DFT results

Q: What does PBE give for intermetallic PtTi2 (Immm)?
A: The volume is 16.8 Å³/atom.

Task: estimate the revPBE+D3(BJ) result for AsGa3Sb2 (Imm2).
Answer: formation energy -0.12 eV/atom